GGA-PBEsol gives a two-dimensional crystal of Si7C (remark: doubtful: the cell and its end members may not have kept one structure) a formation energy with respect to pure C and Si sheets of the same structure of 168.8 meV atom⁻¹.